DFT results

r²SCAN predicts that a neutral tantalum-site vacancy (site 1 of 2) in Ta$_4$HfC$_5$ (Immm, no. 71) (supercell size: 30 atoms) has a DOS within ~0.4 eV of E$_F$ of 0.237 states/eV per atom.
PBEsol+D3(BJ) predicts that the In$_3$P$_2$Sb(010) surface (Imm2, no. 44) (t$_{film}$ = 12.9 Å) has a calculated band gap E$_g$ of 0.59 eV.
r²SCAN gives nitrogen substituting for carbon (site 2 of 2) in 4H-SiC (P6$_3$mc, no. 186) (-1% biaxial strain in the (0001) plane, 1/16 doping) (remark: doubtful: it includes the strain energy of another functional's geometry) an energy of substitution of 0.20 eV.
PBE gives phosphorus substituting for sulfur (next to 1 Cu and 3 Zn) in ZnCuS$_2$ (P3m1, no. 156) (doped with 25% phosphorus and biaxially strained by +2% in the (0001) plane) a DOS within ~0.4 eV of E$_F$ of 0.665 states/eV per atom.